First-principles data

PET-MAD-S 1.6+D3(BJ) (machine-learned potential) run on InSeF (#12), sheet, 1 layer thick finished: E_f = -1.5 eV atom⁻¹
SevenNet-0 (machine-learned potential) run on Nb₃Te₄ (#176), Cd incorporated on the Nb sublattice (Cd_Nb), 1 out of 18 finished: substitution energy E_sub = 1.1 eV
PBEsol run on CrV₂C₂ (#36) finished: V/N = 9 Å3/atom
rVV10 run on TaSn2PtSe8 (Pm) finished: near-Fermi-level density of states (DOS, window half-width ≈ 0.4 eV) = 0.296 states/eV per atom